Calculated properties

TaTiMo$_4$ (P$\bar{3}$m1, no. 164) was studied in PET-OMat-S (machine-learned potential), where its G$_H$ equals 65.43 GPa, its isotropic Young's modulus in the Voigt–Reuss–Hill (VRH) scheme equals 178.1 GPa, its second-order elastic constant C$_{11}$ equals 306.4 GPa, its second-order elastic constant C$_{12}$ equals 168.1 GPa, its second-order elastic constant C$_{13}$ equals 180.7 GPa and its second-order elastic constant C$_{33}$ equals 258.7 GPa.

Within vdW-DF2, ScAuO$_2$ (R$\bar{3}$m, no. 166) is found to have a formation energy from the elements of -2.6 eV/atom.

CdY3C (Pm-3m) was studied in AM05 (remark: doubtful: the average over energy may be far from the value at the Fermi level itself, and can even change the other way), where its density of electronic states g(E) within roughly 0.2 eV on either side of the Fermi level equals 1.385 states/eV per atom.

Within HSE06, CoCu$_7$ (Fm$\bar{3}$m, no. 225) (remark: not the ground state) is found to have a net spin moment of 0.3 μ_B/atom.

Within PET-MAD-S 1.6 (machine-learned potential), AgSn2Te3 (Immm) (+1% uniaxial strain along [010]) (remark: without LO-TO splitting) is found to have a highest phonon wavenumber at q = 0 (without LO–TO splitting) of 112 cm⁻¹.

Within PET-OMat-S (machine-learned potential), Hf$_2$CrN$_3$ (Immm, no. 71) is found to have a volume of 11 A^3/atom.

LiSr$_2$NTe (P4/mmm, no. 123) (with the lattice vectors of LiCa$_2$NTe) was studied in r2SCAN, where its calculated electronic band gap equals 0.0 eV.

PbGe8Si3 (P3m1) was studied in LDA, where its lowest ω$_{opt}$(Γ) (< 0 if imaginary) equals 34.53 cm⁻¹.